DFT results

1. S8 Se2 Ta2 W3 (space group Cm), two-dimensional (2D) nanosheet, 1-layer-thick film: LDA ionisation energy 5.94 eV
2. sodium copper zirconium sulfide (Na2Cu2ZrS4) (space group C2/m), (010) slab, 7.4-Å-thick slab: AM05 ionisation energy 4.72 eV
3. In5GaP6 (space group C2), (100) surface, 6.2 Å film: r²SCAN ionisation energy 5.39 eV
4. HfTe, (11-20) film, about 7 Å thick: rev-vdW-DF2 ionisation energy 3.81 eV
5. Hg3 Mg1 Se1 Te3 (11-20) (space group R3m), 6.8-Å-thick slab: r²SCAN+D4 ionisation energy 5.36 eV
6. lithium barium arsenide (Li4BaAs2) (space group R-3m), (11-20) slab, 11.1-Å-thick slab: PBEsol ionisation energy 3.68 eV
7. Ca2AsH (space group P4/nmm), (100) surface, 10.9 Å film: HSE06 ionisation energy 3.19 eV
8. Bi1 Sb1 Se1 Te2 (space group Cm), two-dimensional (2D) nanosheet, 1-layer-thick film: vdW-DF ionisation energy 5.11 eV
9. InSbGeTe4, sheet: r²SCAN (remark: doubtful) ionisation energy 4.92 eV
10. Pb3 S2 Se1 (010) (space group C2/c), 12.7-Å-thick slab: LDA ionisation energy 4.67 eV
11. calcium peroxide (010) (space group C2/c), 8.9-Å-thick slab: HSE06 ionisation energy 4.30 eV
12. B2 N1 P1 (110) (space group Pmc2_1), 12.5-Å-thick slab: PBEsol+D3(BJ) ionisation energy 5.14 eV
13. lithium iridium oxide (Li4IrO4) (space group I4/m), (101) slab, 9.8-Å-thick slab: HSE06 (remark: not the ground state) ionisation energy 5.34 eV
14. ScAgTe2 (space group P-421m), (001) surface, 13.7 Å film: BEEF-vdW ionisation energy 5.32 eV
15. GeO2 (space group C2/m), (110) surface, 11.3 Å film: LDA ionisation energy 7.38 eV
16. Cl6 Cs1 I1 (11-20) (space group R-3m), 5.0-Å-thick slab: HSEsol ionisation energy 7.75 eV
17. monoclinic hafnium oxide (110), 10.8-Å-thick slab: HSE12 ionisation energy 7.15 eV
18. calcium ruthenium trioxide (001) (space group Pnma), 5.3-Å-thick slab: HSE06 ionisation energy 4.49 eV
19. As3 In5 P1 Sb1 (010) (space group Imm2), 8.7-Å-thick slab: LDA ionisation energy 4.90 eV
20. ordered Mg0.2Cd0.8O (100) (space group I-4), 3.9-Å-thick slab: vdW-DF-cx ionisation energy 5.70 eV
21. strontium oxide (Sr5O4) (space group I4/m), (100) slab, 8.2-Å-thick slab: HSE06 ionisation energy 1.47 eV
22. SrCu2Se2 (space group P-3m1), (10-11) surface, 9.5 Å film: r²SCAN ionisation energy 3.70 eV
23. strontium iron niobate (010) (space group P2_1/c), 5.6-Å-thick slab: r²SCAN (remark: not the ground state) ionisation energy 3.83 eV
24. Tl4ZrTe4 (space group C2/m), (110) surface, 16.2 Å film: HSE06 ionisation energy 4.75 eV